Calculated properties

## BHN(C(CH$_3$)(NCH$_3$))(CH$_3$)* + H* formation from BH$_2$N(C(CH$_3$)(NCH$_3$))(CH$_3$)* on a (0001)-oriented Ru surface
r2SCAN+rVV10//rev-vdW-DF2 results
remark: the same calculation in rev-vdW-DF2 missed its lab check
E$_{TS}$ − E$_{IS}$, with the adsorbed reactant as initial state: 0.15 eV
E$_{TS}$ relative to the gas-phase reactant: -3.87 eV

## Si$_2$H$_6$* → SiH$_3$SiH$_2$* + H* on Mo(110) already carrying 10.7 × 10¹⁴ Si adatoms/cm², 1.12 nm² cell
rev-vdW-DF2 results
remark: this method missed its lab check on clean surfaces' barriers
E$_{TS}$ − E$_{IS}$, with the adsorbed reactant as initial state: 0.17 eV
reverse E$_a$ relative to isolated adsorbed products: 1.29 eV
E$_{TS}$ relative to the gas-phase reactant: -0.23 eV